DFT results

DFT (r2SCAN) gives Ca1 Ga2 O7 Sb2 [R32] a Ga NQCC (absolute value) of 0.189 MHz, a Ga NQR frequency ν_NQR (highest line) of 0.094 MHz, a main component V_zz of the EFG tensor at Sb of -34.3 ×10²¹ V/m², an EFG asymmetry parameter η at the Sb site of 0.00, a Sb NQCC (absolute value) of 451 MHz and a Sb NQR frequency ν_NQR (highest line) of 135 MHz.
r2SCAN+rVV10 predicts that C14H2F10N2 [P21/c] has a N NQCC (absolute value) of 5.10 MHz and a N NQR frequency ν_NQR (highest line) of 3.92 MHz.
DFT (r2SCAN) predicts that tantalum ruthenium aluminum boride (Ta2Ru5AlB2) [P4/mbm] has an Al NQCC (absolute value) of 2.10 MHz, an Al NQR frequency ν_NQR (highest line) of 0.631 MHz, a main component V_zz of the EFG tensor at B of 0.19 ×10²¹ V/m², an EFG asymmetry parameter η at the B site of 0.53, a B NQCC (absolute value) of 0.191 MHz and a B NQR frequency ν_NQR (highest line) of 0.100 MHz.
DFT (r2SCAN) predicts that Zr2Mo3Ir intermetallic [P63/mmc] has a Mo NQCC (absolute value) of 4.06 MHz and a Mo NQR frequency ν_NQR (highest line) of 1.22 MHz.
r2SCAN+U gives lithium nickel ruthenium oxide (Li3Ni2RuO6) [C2/m] a Ru NQCC (absolute value) of 17.0 MHz and a Ru NQR frequency ν_NQR (highest line) of 4.80 MHz.
DFT (r2SCAN) predicts that SrCa2Ga2 intermetallic [P4/mbm] has a Ca NQCC (absolute value) of 2.23 MHz, a Ca NQR frequency ν_NQR (highest line) of 0.474 MHz, a main component V_zz of the EFG tensor at Ga of -6.58 ×10²¹ V/m², an EFG asymmetry parameter η at the Ga site of 0.84, a Ga NQCC (absolute value) of 27.2 MHz and a Ga NQR frequency ν_NQR (highest line) of 15.1 MHz.
r2SCAN+rVV10 predicts that HfSe2IBr [P-1] has an I NQCC (absolute value) of 500 MHz, an I NQR frequency ν_NQR (highest line) of 140 MHz, a main component V_zz of the EFG tensor at Br of 17.1 ×10²¹ V/m², an EFG asymmetry parameter η at the Br site of 0.88, a Br NQCC (absolute value) of 128 MHz and a Br NQR frequency ν_NQR (highest line) of 71.6 MHz.
r2SCAN+U gives ZnVP2O7 [P-1] a V NQCC (absolute value) of 2.32 MHz and a V NQR frequency ν_NQR (highest line) of 0.465 MHz.
DFT (r2SCAN) gives SrCa6Mg2 [C2/m] a Mg NQCC (absolute value) of 0.354 MHz and a Mg NQR frequency ν_NQR (highest line) of 0.094 MHz.
r2SCAN+rVV10 gives rubidium calcium mercury bromide (RbCaHgBr5) [C2/c] a Ca NQCC (absolute value) of 2.20 MHz and a Ca NQR frequency ν_NQR (highest line) of 0.471 MHz.
DFT (r2SCAN) predicts that LaAu2Al2 intermetallic [I4/mmm] has an Al NQCC (absolute value) of 3.54 MHz and an Al NQR frequency ν_NQR (highest line) of 1.06 MHz.
r2SCAN+rVV10 gives C20H14OS [P21/m] a S NQCC (absolute value) of 30.3 MHz and a S NQR frequency ν_NQR (highest line) of 17.0 MHz.
r2SCAN+rVV10 gives AsOCl [P21/c] an O NQCC (absolute value) of 7.49 MHz, an O NQR frequency ν_NQR (highest line) of 2.14 MHz, a main component V_zz of the EFG tensor at Cl of 21.7 ×10²¹ V/m², an EFG asymmetry parameter η at the Cl site of 0.11, a Cl NQCC (absolute value) of 42.8 MHz and a Cl NQR frequency ν_NQR (highest line) of 21.5 MHz.
r2SCAN+rVV10 predicts that KTi3Bi5 intermetallic [P6/mmm] has a Ti NQCC (absolute value) of 36.2 MHz and a Ti NQR frequency ν_NQR (highest line) of 7.61 MHz.
DFT (r2SCAN) gives barium palladium germanide (BaPdGe2) [Pmmn] a Pd NQCC (absolute value) of 58.9 MHz, a Pd NQR frequency ν_NQR (highest line) of 17.2 MHz, a main component V_zz of the EFG tensor at Ge of 3.18 ×10²¹ V/m², an EFG asymmetry parameter η at the Ge site of 0.55, a Ge NQCC (absolute value) of 15.1 MHz and a Ge NQR frequency ν_NQR (highest line) of 2.45 MHz.
r2SCAN+rVV10 predicts that RbBr2Cl [R3m] has a Cl NQCC (absolute value) of 46.1 MHz and a Cl NQR frequency ν_NQR (highest line) of 23.1 MHz.